DFT results

non-crystalline InGaZnO$_{4}$, O atom (bonded to 2 In and 1 Ga; 3.99 Å from the defect) at an O vacancy (charge 0; the missing O was bonded to 1 Ga and 3 Zn; nearest metals Ga at 1.5 Å, Zn at 1.5 Å, Zn at 2.6 Å, Zn at 2.7 Å and Ga at 3.6 Å); HSE06 on r²SCAN geometries (remark: such values missed their lab check; a learned potential made the glass); ¹⁷O C_Q: 5.72 MHz